crystal & space group & functional & average distance between Ag and its 11 nearest neighbours [Å] \\
\hline
monoclinic Ag2Cu3Al5 & C2/m, No. 12 & GGA-PBE & 2.762 \\